Simulation summary

| Formula | Case | Theory | Remark | Zirconium 3d5/2 ionisation energy referred to the adsorbate-free surface's vacuum level after calibration against a single measured line [eV] |
|---|---|---|---|---|
| SiO₂(101) (α-cristobalite, single SiOH: 4.9 nm⁻²) | Zr atom (in C12H34N4Zr; bonded to 4 N, and to O of the surface) of reacted Zr(NEtMe)4 (turned into C12H34N4Zr (with H2 from the slab, on O)), areal coverage of 0.61 per square nanometer | r2SCAN ΔSCF on r2SCAN+rVV10 geometries | its lab check passed, but had no case like this; its calibration, in a metal, may not carry over; other products may be lower; less sure for a transition metal in a compound | 186.90 |